Simulation summary

A Ga atom (neighbours O at 1.89, 1.93, 1.95, 2.07 and 2.31 Å; H at 1.70 Å; nearest metal In at 3.21 Å; 1.7 Å from the defect) at interstitial H (charge -1; as H on metal; nearest metals Ga at 1.7 Å, In at 2.0 Å, Ga at 2.7 Å, In at 3.3 Å and In at 3.3 Å) in amorphous In-Ga mixed oxide with a molar In-to-Ga ratio of 1:1 was studied in LAK on r2SCAN geometries (remark: such values missed their lab check; a learned potential made the glass; usually not the lowest form at this charge; the sign means little, as η is near 1), where its ⁷¹Ga quadrupolar coupling constant C_Q equals -18.1 MHz and its η (EFG) equals 0.91.
A Ga atom (neighbours O at 1.85, 1.85 and 1.89 Å; H at 1.60 Å; nearest metal Ga at 3.03 Å; 1.6 Å from the defect) at an O vacancy holding one H (charge +1; as H on metal; the missing O was bonded to 2 In, 1 Ga and 1 Zn; nearest metals Ga at 1.9 Å, Zn at 2.5 Å, In at 2.7 Å, In at 3.1 Å and In at 3.6 Å) in non-crystalline In–Ga–Zn oxide with [In]:[Ga]:[Zn] = 3:2:1 was studied in HSE06 on r2SCAN geometries (remark: such values missed their lab check; a learned potential made the glass), where its ⁷¹Ga quadrupolar coupling constant C_Q equals 23.0 MHz and its η (EFG) equals 0.21.
Within LAK on r2SCAN geometries, a Ga atom (bonded to 4 O at 1.80 to 1.89 Å) (the 4th highest in coupling of 4 such) in non-crystalline In–Ga–Zn oxide with [In]:[Ga]:[Zn] = 1:3:2 (pristine, quenched model 4) (remark: such values missed their lab check; a learned potential made the glass) is found to have a ⁷¹Ga quadrupolar coupling constant C_Q of -20.0 MHz.
Within r2SCAN, a Ga atom (with a share of the trapped electrons; neighbours O at 1.84, 1.86 and 1.90 Å; nearest metal Zn at 2.51 Å; 1.63 Å from the defect) at an O vacancy (charge 0; the missing O was bonded to 1 Ga and 2 Zn; nearest metals Zn at 1.5 Å, Ga at 1.6 Å, Zn at 1.8 Å, Zn at 3.4 Å and In at 3.6 Å) in non-crystalline In–Ga–Zn oxide with [In]:[Ga]:[Zn] = 1:1:4 (remark: such values missed their lab check; a learned potential made the glass) is found to have a ⁷¹Ga quadrupolar coupling constant C_Q of 14.4 MHz and a η (EFG) of 0.86.
A Ga atom (bonded to 6 O; to 5 O without the defect; 3.87 Å from the defect) at an O vacancy holding two H (charge +2; as one H on metal and a hydroxyl; the missing O was bonded to 3 Ga; nearest metals Ga at 1.8 Å, Ga at 1.9 Å, Ga at 2.2 Å, Ga at 2.8 Å and Ga at 2.9 Å) in amorphous Ga2O3 was studied in LAK on r2SCAN geometries (remark: such values missed their lab check; a learned potential made the glass), where its ⁷¹Ga quadrupolar coupling constant C_Q equals 23.4 MHz.
A Ga atom (bonded to 4 O; 3.59 Å from the defect) at interstitial H (charge -1; as a hydroxyl; nearest metals Ga at 2.5 Å, Ga at 2.5 Å, Zn at 2.6 Å, Zn at 2.7 Å and Ga at 3.1 Å) in amorphous Ga-Zn mixed oxide with a molar Ga-to-Zn ratio of 2:1 was studied in HSE06 on r2SCAN geometries (remark: such values missed their lab check; a learned potential made the glass; metals trap two of the electrons, and in HSE06 such forms are almost never as stable as charge +1; includes a lasting rearrangement of the glass), where its ⁷¹Ga quadrupolar coupling constant C_Q equals -14.5 MHz.
A Ga atom (bonded to 4 O; 3.74 Å from the defect) at an O vacancy (charge +2; the missing O was bonded to 1 In, 1 Ga and 1 Zn; nearest metals Zn at 2.0 Å, Ga at 2.5 Å, In at 2.5 Å, Zn at 3.2 Å and Ga at 3.6 Å) in non-crystalline In–Ga–Zn oxide with [In]:[Ga]:[Zn] = 4:2:3 was studied in HSE06 on r2SCAN geometries (remark: such values missed their lab check; a learned potential made the glass), where its ⁷¹Ga quadrupolar coupling constant C_Q equals -11.5 MHz.
A Ga atom (bonded to 4 O at 1.79 to 1.91 Å) in amorphous In-Ga-Zn oxide (In:Ga:Zn = 2:1:2) (defect-free, quenched sample 3) was studied in r2SCAN with semicore states (remark: such values missed their lab check; a learned potential made the glass), where its ⁷¹Ga quadrupolar coupling constant C_Q equals -27.4 MHz.